Simulation summary

Calculations on WGa₄ (space group Im-3m, cubic) with DFT (r2SCAN) yield an αs (opaque sample) of 58 %, a T_vis of a 10 nm film of 27 % and an average interband ε₂ between 800 and 2500 nm of 11.
Calculations on CaAgO2 (space group C2/m) with DFT (r2SCAN) yield an αs (opaque sample) of 60 %, a T_vis of a 10 nm film of 58 %, a spectral width of the hyperbolic regime of 0.80 eV and an average interband ε₂ between 800 and 2500 nm of 20.
Calculations on AgCu2AsTe4 (space group I-42m) with r2SCAN+rVV10 yield an αs (opaque sample) of 61 %, a T_vis of a 10 nm film of 34 %, a spectral width of the hyperbolic regime of 0.00 eV and an average interband ε₂ between 800 and 2500 nm of 18.
Calculations on LaAc₃N₄ (space group Cmmm, orthorhombic) with DFT (r2SCAN) yield an αs (opaque sample) of 76 %, a T_vis of a 10 nm film of 69 %, a spectral width of the hyperbolic regime of 0.00 eV and an average interband ε₂ between 800 and 2500 nm of 4.5.
Calculations on ScHfN₂ (space group P6₃/mmc, hexagonal) with DFT (r2SCAN) yield an αs (opaque sample) of 51 %, a T_vis of a 10 nm film of 61 %, a spectral width of the hyperbolic regime of 0.00 eV and an average interband ε₂ between 800 and 2500 nm of 7.6.
With DFT (r2SCAN), we obtain for Hf₂Se₃ (space group P2₁/m, monoclinic) an αs (opaque sample) of 60 %, a T_vis of a 10 nm film of 65 %, a spectral width of the hyperbolic regime of 0.00 eV and an average interband ε₂ between 800 and 2500 nm of 25.
With DFT (r2SCAN), we obtain for PdUSe₃ (space group Pnma, orthorhombic) an αs (opaque sample) of 59 %, a T_vis of a 10 nm film of 32 %, a spectral width of the hyperbolic regime of 0.00 eV and an average interband ε₂ between 800 and 2500 nm of 12.
Calculations on CuAuIn₂Se₄ (space group I-42m, tetragonal) with r2SCAN+rVV10 yield an αs (opaque sample) of 71 %, a T_vis of a 10 nm film of 60 %, a spectral width of the hyperbolic regime of 0.00 eV and an average interband ε₂ between 800 and 2500 nm of 4.5.
Calculations on CaPdTe (space group P6₃/mmc, hexagonal) with DFT (r2SCAN) yield an αs (opaque sample) of 62 %, a T_vis of a 10 nm film of 27 %, a spectral width of the hyperbolic regime of 0.00 eV and an average interband ε₂ between 800 and 2500 nm of 3.0.
Calculations on Tl₂Cu₂SeS₃ (space group C2, monoclinic) with DFT (r2SCAN) yield an αs (opaque sample) of 65 %, a T_vis of a 10 nm film of 52 %, a spectral width of the hyperbolic regime of 0.00 eV and an average interband ε₂ between 800 and 2500 nm of 12.
With DFT (r2SCAN), we obtain for rock salt GeSe (space group Fm-3m, cubic) an αs (opaque sample) of 33 %, a T_vis of a 10 nm film of 5 % and an average interband ε₂ between 800 and 2500 nm of 31.
Calculations on Tl₃RhO₆ (space group R-3, rhombohedral) with DFT (r2SCAN) yield an αs (opaque sample) of 71 %, a T_vis of a 10 nm film of 47 %, a spectral width of the hyperbolic regime of 0.00 eV and an average interband ε₂ between 800 and 2500 nm of 4.2.
Calculations on MgNbRuIr (space group F-43m, cubic) with DFT (r2SCAN) yield an αs (opaque sample) of 43 %, a T_vis of a 10 nm film of 17 % and an average interband ε₂ between 800 and 2500 nm of 32.
Calculations on CaGaP (space group Pnma, orthorhombic) with DFT (r2SCAN) yield an αs (opaque sample) of 61 %, a T_vis of a 10 nm film of 28 %, a spectral width of the hyperbolic regime of 0.00 eV and an average interband ε₂ between 800 and 2500 nm of 7.7.
With r2SCAN+rVV10, we obtain for BaYS₂ (space group R3m, rhombohedral) an αs (opaque sample) of 60 %, a T_vis of a 10 nm film of 88 %, a spectral width of the hyperbolic regime of 0.16 eV and an average interband ε₂ between 800 and 2500 nm of 7.8.
Calculations on antiperovskite Sc₃TlC with DFT (r2SCAN) yield an αs (opaque sample) of 53 %, a T_vis of a 10 nm film of 22 % and an average interband ε₂ between 800 and 2500 nm of 15.
Calculations on Ag₃AuTe₂ (space group Ibam, orthorhombic) with r2SCAN+rVV10 yield an αs (opaque sample) of 57 %, a T_vis of a 10 nm film of 29 %, a spectral width of the hyperbolic regime of 0.00 eV and an average interband ε₂ between 800 and 2500 nm of 7.5.
Calculations on CoAsTe (space group P2₁/c, monoclinic) with DFT (r2SCAN) yield an αs (opaque sample) of 49 %, a T_vis of a 10 nm film of 16 %, a spectral width of the hyperbolic regime of 0.00 eV and an average interband ε₂ between 800 and 2500 nm of 9.5.
With r2SCAN+rVV10, we obtain for Ba₃Au₂Zn₂Sb₄ (space group P-3m1, trigonal) an αs (opaque sample) of 59 %, a T_vis of a 10 nm film of 27 %, a spectral width of the hyperbolic regime of 0.00 eV and an average interband ε₂ between 800 and 2500 nm of 5.2.